Simulation summary

FeCuK4S4 in No. 23 was studied in DFT (r2SCAN), where its ρ equals 2.63 g/cm3, its formation energy with respect to competing phases equals 3 meV atom⁻¹ and its crystal binding energy relative to isolated atoms equals 3.48 eV atom⁻¹.
Within DFT (r2SCAN), AlCuZr in No. 74 is found to have a ρ of 6.19 g/cm3, a crystal binding energy relative to isolated atoms of 4.85 eV atom⁻¹ and a Fermi-level density of states of 0.51 per eV per atom.
LiGaS2 in Pna21 was studied in r²SCAN+rVV10, where its ρ equals 2.95 g/cm3, its formation energy with respect to competing phases equals -97 meV atom⁻¹ and its crystal binding energy relative to isolated atoms equals 3.89 eV atom⁻¹. Experiment gives it a density of 2.94 g/cm³ (calculated X-ray density).
Within DFT (r2SCAN), RuLa2Sr in No. 62 is found to have a ρ of 5.51 g/cm3, a crystal binding energy relative to isolated atoms of 4.16 eV atom⁻¹ and a Fermi-level density of states of 0.85 per eV per atom.
Al4Mo2La in No. 139 was studied in DFT (r2SCAN), where its ρ equals 5.76 g/cm3, its formation energy with respect to competing phases equals 90 meV atom⁻¹, its crystal binding energy relative to isolated atoms equals 4.55 eV atom⁻¹ and its Fermi-level density of states equals 0.55 per eV per atom.
Within DFT (r2SCAN), TlFeAs in No. 123 is found to have a ρ of 8.32 g/cm3, a crystal binding energy relative to isolated atoms of 3.24 eV atom⁻¹ and a Fermi-level density of states of 0.359 per eV per atom.
Within r²SCAN+U, PtNi3Rb4F12 in No. 123 is found to have a ρ of 5.44 g/cm3 and a formation energy with respect to competing phases of 99 meV atom⁻¹.
PdPbK2F6 in No. 225 was studied in DFT (r2SCAN), where its ρ equals 4.54 g/cm3, its formation energy with respect to competing phases equals 100 meV atom⁻¹ and its crystal binding energy relative to isolated atoms equals 3.73 eV atom⁻¹.
KZnN in P4/nmm was studied in r²SCAN+rVV10, where its ρ equals 4.32 g/cm3, its formation energy with respect to competing phases equals 146 meV atom⁻¹ and its crystal binding energy relative to isolated atoms equals 2.48 eV atom⁻¹.
Within DFT (r2SCAN), anti-K2NiF4-type Ba4As2O is found to have a ρ of 5.14 g/cm3, a formation energy with respect to competing phases of -27 meV atom⁻¹ and a crystal binding energy relative to isolated atoms of 4.16 eV atom⁻¹.
WBiBaCsO6 in No. 216 was studied in DFT (r2SCAN), where its ρ equals 7.96 g/cm3, its formation energy with respect to competing phases equals 104 meV atom⁻¹ and its crystal binding energy relative to isolated atoms equals 5.23 eV atom⁻¹.
Within DFT (r2SCAN), FeTh2LaSb6 in No. 5 is found to have a ρ of 8.10 g/cm3, a formation energy with respect to competing phases of 42 meV atom⁻¹, a crystal binding energy relative to isolated atoms of 4.40 eV atom⁻¹ and a Fermi-level density of states of 0.37 per eV per atom.
Li2PtPb in Fm-3m was studied in DFT (r2SCAN), where its ρ equals 10.89 g/cm3, its crystal binding energy relative to isolated atoms equals 3.35 eV atom⁻¹ and its Fermi-level density of states equals 0.304 per eV per atom.
CuV2Se4 in Fd-3m was studied in DFT (PBE), where its ρ equals 5.62 g/cm3, its crystal binding energy relative to isolated atoms equals 4.10 eV atom⁻¹ and its Fermi-level density of states equals 1.29 per eV per atom.
SrZrN2 in R-3m (no spin) was studied in DFT (r2SCAN), where its ρ equals 5.89 g/cm3 and its crystal binding energy relative to isolated atoms equals 5.83 eV atom⁻¹.
TlPdY in No. 189 was studied in DFT (r2SCAN), where its ρ equals 9.99 g/cm3, its crystal binding energy relative to isolated atoms equals 4.16 eV atom⁻¹ and its Fermi-level density of states equals 0.748 per eV per atom.
Within DFT (r2SCAN), Ni3CsSe4 in No. 191 is found to have a ρ of 4.95 g/cm3, a formation energy with respect to competing phases of 17 meV atom⁻¹, a crystal binding energy relative to isolated atoms of 3.68 eV atom⁻¹ and a Fermi-level density of states of 0.56 per eV per atom.
Os2TaHo in No. 225 was studied in DFT (PBE), where its ρ equals 17.20 g/cm3 and its Fermi-level density of states equals 0.13 per eV per atom.
β-Na3AlF6 in Fm-3m was studied in DFT (PBE), where its ρ equals 2.70 g/cm3, its formation energy with respect to competing phases equals 61 meV atom⁻¹ and its crystal binding energy relative to isolated atoms equals 4.42 eV atom⁻¹. Measurements on it find a density of 2.77 g/cm³ (cubic, high-temperature cubic form, X-ray).
Within DFT (PBEsol), RhSrP in No. 194 is found to have a ρ of 5.86 g/cm3 and a Fermi-level density of states of 0.94 per eV per atom.
Within DFT (r2SCAN), ZrRuB in P-62m is found to have a ρ of 8.47 g/cm3, a crystal binding energy relative to isolated atoms of 6.81 eV atom⁻¹ and a Fermi-level density of states of 0.28 per eV per atom.
LiBF4 in No. 9 was studied in DFT (r2SCAN), where its ρ equals 1.74 g/cm3, its formation energy with respect to competing phases equals 9 meV atom⁻¹ and its crystal binding energy relative to isolated atoms equals 5.04 eV atom⁻¹. Experiment gives LiBF4 (P3121) a density of 1.967 g/cm³.
Within r²SCAN+rVV10, Hg2CdSe3 in Imm2 is found to have a ρ of 7.21 g/cm3, a formation energy with respect to competing phases of 20 meV atom⁻¹ and a crystal binding energy relative to isolated atoms of 2.21 eV atom⁻¹.
Within DFT (r2SCAN), Ni2CoRe in No. 59 is found to have a ρ of 13.23 g/cm3, a formation energy with respect to competing phases of 106 meV atom⁻¹, a crystal binding energy relative to isolated atoms of 5.34 eV atom⁻¹ and a Fermi-level density of states of 0.57 per eV per atom.
Y3Na3I4Br8 in No. 10 was studied in DFT (PBE), where its ρ equals 2.57 g/cm3 and its crystal binding energy relative to isolated atoms equals 3.43 eV atom⁻¹.
LaIrH6 in R-3m was studied in DFT (r2SCAN), where its ρ equals 7.24 g/cm3, its formation energy with respect to competing phases equals 102 meV atom⁻¹ and its crystal binding energy relative to isolated atoms equals 3.64 eV atom⁻¹.
AlNi6MnH2 in No. 225 was studied in DFT (r2SCAN), where its ρ equals 7.80 g/cm3, its formation energy with respect to competing phases equals 23 meV atom⁻¹, its crystal binding energy relative to isolated atoms equals 4.20 eV atom⁻¹ and its Fermi-level density of states equals 0.62 per eV per atom.
MnRb2F5 in No. 36 was studied in r²SCAN+U+rVV10, where its ρ equals 3.62 g/cm3 and its formation energy with respect to competing phases equals 25 meV atom⁻¹.
Within DFT (r2SCAN), SnZr6Si in No. 200 is found to have a ρ of 6.78 g/cm3, a crystal binding energy relative to isolated atoms of 5.62 eV atom⁻¹ and a Fermi-level density of states of 1.06 per eV per atom.
Within DFT (r2SCAN), PdNaKC2 in No. 156 is found to have a ρ of 2.99 g/cm3, a formation energy with respect to competing phases of 63 meV atom⁻¹ and a crystal binding energy relative to isolated atoms of 4.26 eV atom⁻¹.
K2IrAt6 in P4/mnc was studied in r²SCAN+rVV10, where its ρ equals 7.28 g/cm3, its formation energy with respect to competing phases equals 54 meV atom⁻¹ and its Fermi-level density of states equals 0.49 per eV per atom.
Si3N2H7Br7 in No. 1 was studied in r²SCAN+D4, where its ρ equals 2.61 g/cm3.